At the PET-MAD-S 1.6 (machine-learned potential) level, Ag1 Au4 Nb1 in P4/mmm, No. 123 shows a bulk modulus of 127 GPa.

At the PET-OMat-S (machine-learned potential) level, Al2 Cu1 Ru1 in P4/mmm, No. 123 (1/1 SL) shows a bulk modulus of 154 GPa.

According to PET-OMAD-S (machine-learned potential), PtSiGe in P4/mmm (2 + 2 superlattice) has a bulk modulus of 128 GPa.

According to PET-OMat-S (machine-learned potential), Cr2 Rh1 in Fd-3m, No. 227 has a bulk modulus of 228 GPa.

At the PET-OMat-S (machine-learned potential) level, Co4 Mn1 Sn2 Ti1 in P4/nmm, No. 129 (2/2 SL) shows a bulk modulus of 159 GPa.

At the MACE-MPA-0 (machine-learned potential) level, Ge1 Ni6 Si1 in Fm-3m, No. 225 (1/1 SL) shows a bulk modulus of 198 GPa.

According to SevenNet-0 (machine-learned potential), Ca1 Pb2 Se3 in Immm, No. 71 has a bulk modulus of 44 GPa.

At the SevenNet-l3i5 (machine-learned potential) level, SrCaIr2O6 in C2/m (2 + 2 superlattice) shows a bulk modulus of 149 GPa.

At the PET-OMAD-S (machine-learned potential) level, Ga1 In1 Ta1 Zr1 in P4mm, No. 99 shows a bulk modulus of 126 GPa.

According to PET-OMat-S (machine-learned potential), Co1 Ni1 Pd4 in P4/nmm, No. 129 has a bulk modulus of 162 GPa.

At the SevenNet-0 (machine-learned potential) level, Cr3 Sn2 V3 in R-3, No. 148 (2/2 SL) shows a bulk modulus of 166 GPa.

At the PET-OMat-S+D3(BJ) (machine-learned potential) level, Cd1 Hg1 Te2 in P3m1, No. 156 (2/2 SL) shows a bulk modulus of 41 GPa.

At the PBEsol level, Pb2SeS in P4/mmm (1 + 1 superlattice) shows a bulk modulus of 57 GPa.

At the PET-MAD-S 1.6 (machine-learned potential) level, Al1 Nb1 Ta1 W1 in P4/mmm, No. 123 (2/2 SL) shows a bulk modulus of 168 GPa.

At the PET-OMat-S (machine-learned potential) level, Al1 Sc1 Te2 in P-6m2, No. 187 (2/2 SL) shows a bulk modulus of 39 GPa.

At the HSE06 level, C15 HfCr2 shows a bulk modulus of 213 GPa.